Simulation summary

nitrided SiO2 on Si(001), Si dangling bond (backed by three Si, a centre of the Pb family) near the interface, 1.0 Å into the Si from interface 1 | HISS (remark: one site in one model; the same calculation in HSE06 failed its lab check) | transition level above valence band of Si (0/-1): 1.38 eV